Al2InScN4 [C2/m, #12] | PBEsol | bulk modulus: 223 GPa
Ba2KPO [P4/mmm, #123] | r2SCAN | electron effective mass: 0.25 m_e
MgCd3S3Se [P3m1], at 4 GPa | PET-MAD-S 1.6 (machine-learned potential) (remark: without LO-TO splitting) | highest zone-center phonon: 349 cm-1
CaH2CdO2Cl2 [P3m1, #156] | MACE-MPA-0+D3(BJ) (machine-learned potential) (remark: without LO-TO splitting) | highest zone-center phonon: 3629 cm-1
Nb3Te [Pm-3n] | r2SCAN | volume: 18 Å³/atom
Zr5Te [C2/m] | r2SCAN | lattice constant a: 11.65 Å | lattice constant b: 3.770 Å | lattice constant c: 6.533 Å | density: 7.058 g/cm³ | mean distance to the nearest neighbour: 3.068 Å | β of the conventional cell: 106.9 °
magnesium hexafluorotitanate [Fm-3m, #225] | r2SCAN | volume: 14 Å³/atom
InCdCuS3 [Cm, #8] | LDA (remark: doubtful: it includes the strain energy of another functional's geometry) | formation energy: -0.6 eV/atom
ZrTe [P-6m2] | LDA | calculated band gap: 0.0 eV
GaHf2C [P63/mmc, #194] | r2SCAN | volume: 16 Å³/atom
MgBa2S2BrCl [I4mm, #107] | PBEsol | calculated band gap: 2.5 eV
Sn2CdPbSe4 [P2/m, #10], biaxially strained by +0.8% in the (001) plane | r2SCAN | lattice constant a: 7.363 Å | lattice constant b: 4.268 Å | lattice constant c: 7.297 Å | density: 6.717 g/cm³ | mean distance to the nearest neighbour: 2.966 Å | shortest distance from Cd to its first shell of neighbours: 2.932 Å
1T-silicon ditelluride, biaxially strained by -1.2% in the (0001) plane | M06-SX | calculated band gap: 0.0 eV
Cu4PdSb [F-43m, #216], [001], [110] shear strain component = +3.38% | r2SCAN | density of states within about 0.2 eV of the Fermi level: 0.386 states/eV per atom | energy relative to the unstrained cell: 2.175 meV/atom | shear stress: 1.530 GPa
SrPt2Hg3 [P6/mmm], on the lattice of SrPt2Zn3 | r2SCAN (remark: without LO-TO splitting) | highest zone-center phonon: 271 cm-1
MgSF [C2/m, #12] | PBEsol+D3 | volume: 16 Å³/atom
Bi3AuO6 [P2/m, #10] | DSH | calculated band gap: 3.0 eV
Al2SeS [P3m1, #156], cell parameters taken from Ga2SeS | HSE06+D3 | mean distance to the nearest neighbour: 2.379 Å | mean distance from the Al site to its 4 nearest neighbours: 2.426 Å
Al2Na2S3Te [C2, #5] | vdW-DF3-opt2 | volume: 25 Å³/atom
Ba4SeS2Te [Pmmm, #47] | PBEsol | bulk modulus: 40 GPa
KRb2CsH4 [P4/mmm, #123], biaxially strained by -3% in the (001) plane | HSE06 | volume: 27 Å³/atom
ZnMg5O6 [P-4m2, #115], P = 6 GPa | r2SCAN | lattice constant a: 5.480 Å | lattice constant c: 5.472 Å | density: 2.859 g/cm³ | mean distance to the nearest neighbour: 1.932 Å | shortest distance from Zn to its first shell of neighbours: 1.957 Å | longest distance from Zn to its first shell of neighbours: 1.957 Å
AgCaTeCl [R-3m, #166] | HSE06+D3 | calculated band gap: 2.6 eV
ReLiCl6 [C2/m, #12] | r²SCAN+rVV10 | density of states within about 0.2 eV of the Fermi level: 0.458 states/eV per atom | spin polarisation near the Fermi level: 100 % | largest spin moment on one atom: 1.395 μB
Mg2GeZn2O5 [R3m, #160] | BEEF-vdW | volume: 13 Å³/atom
Cs2TlInBr4 [P2/m] | PBEsol | elastic Debye temperature: 112.0 K
Zr4NiSn [I422] | HSEsol | density of states within about 0.2 eV of the Fermi level: 0.899 states/eV per atom
silicon diselenide [P41212, #92] | SCAN | density of states within about 0.4 eV of the Fermi level: 0.111 states/eV per atom
Al2Ga3P5 [R3m, #160] | PBEsol | lowest optical phonon at the zone centre (negative if imaginary): 55.82 cm⁻¹ | mean lattice thermal conductivity at 300 K: 43.76 W/(m K) | lattice thermal conductivity across the c axis at 300 K: 50.55 W/(m K) | mean lattice thermal conductivity at 300 K with a single isotope of each element: 44.98 W/(m K)
LaLuY2O6 [Pm] | r2SCAN (remark: doubtful) | hole mass (harmonic mean over directions): 1.210 m_e
RhTa2Si2 [P4/mbm, #127] | WC | density of states within about 0.2 eV of the Fermi level: 0.595 states/eV per atom
MgCd4O5 [I-4] | HSE06 | lowest optical phonon at the zone centre (negative if imaginary): 87.09 cm⁻¹